ZrCrN2 [P-3m1] was studied in GGA-PBE (remark: not the ground state), where its net magnetic moment equals 0.58 μB/atom. Within GGA-PBEsol, FeCoNi<sub>2</sub> [Pmmm, No. 47] ((001) biaxial strain, ε<sub>∥</sub> = -3%, ε<sub>⊥</sub> = 0) is found to have a net magnetic moment of 1.36 μB/atom. Mg<sub>3</sub>Mn<sub>4</sub>O<sub>7</sub> [Immm, No. 71] ((100) biaxial strain, ε = -1.2%) was studied in GGA-PBEsol, where its net magnetic moment equals 1.32 μB/atom. NiSnCl<sub>6</sub> [R3, No. 146] was studied in r²SCAN0, where its net magnetic moment equals 0.25 μB/atom.